Calculated properties

According to rev-vdW-DF2, an AbbA CaB-stacked parallel CdBr2-on-InSe heterobilayer (stacking sequence read from the bottom up, capital letters denote anions, lattice-matched by strain) (remark: not checked against measurements; sensitive to the choice of valence shells) has a total energy with respect to AbbA BcA stacking of -0.59 meV per unit cell and a vertical separation between the closest atomic planes of neighboring layers of 3.096 Å.